Computed values

Au on Ga's site in ZnInGaO4 (R3m) (ordered model, neutral, 1e20 defects/cm³, averaged over directions) was studied in HSE06 (partly with r2SCAN force constants) + T-matrix and Boltzmann transport (remark: the same calculation in r2SCAN missed its lab check; the real, disordered material conducts heat much less well), where its thermal conductivity (lattice part, 200 K) equals 27.2 W m⁻¹ K⁻¹, its thermal conductivity (lattice part, 400 K) equals 13.3 W m⁻¹ K⁻¹ and its thermal conductivity (lattice part, 600 K) equals 9.02 W m⁻¹ K⁻¹.